DFT results

Pr2(CN2)3 (space group C2/m) | DFT (r2SCAN) (remark: 4f moments left out) | net magnetic moment μ: 0.00 μB/atom
Ti2CO (space group P63/mmc) | DFT (r2SCAN) | net magnetic moment μ: 0.00 μB/atom
C₃N (space group R3̄m, no. 166) | r²SCAN+rVV10 | net magnetic moment μ: 0.00 μB/atom
NpB2C (space group R-3m) | DFT (PBE) | net magnetic moment μ: 0.00 μB/atom
Th6Mn23 (space group Fm-3m) | DFT (r2SCAN) | net magnetic moment μ: 1.02 μB/atom
CaNd₂S₂F₄ (space group I4/mmm, no. 139) | DFT (PBE) (remark: 4f moments left out) | net magnetic moment μ: 0.00 μB/atom
Zr₃Nb₁₁C₄ (space group P4mm, no. 99) | DFT (r2SCAN) | net magnetic moment μ: 0.00 μB/atom
Ca4UTaO9 (space group P3c1) | DFT (r2SCAN) (remark: the magnetic order is undecided) | net magnetic moment μ: 0.07 μB/atom